Simulation summary

Q: What does HSE06+D3(BJ) give for an interstitial O atom close to the interface of amorphous HfO$_2$ with single-layer WS$_2$ (0.1 Å into the monolayer WS2 from interface 1, bonded to 1 S at charge 0, bonded to 1 H + 1 Hf at charge -2) (remark: one site in one model; a metastable level; the defect moves or rebonds away from this site; its depth differs with its charge; this method missed its lab check; includes rebonding)?
A: The vertical charge transition level (-1 → -2, at the charge--1 geometry) above the valence band edge of monolayer WS$_2$ is 2.40 eV, the E$_{rel}$ (q: -1 → -2, after the vertical transition) is 2.31 eV and the configuration-coordinate difference ΔQ between the -1 and -2 charge states is 13.6 amu^½ Å.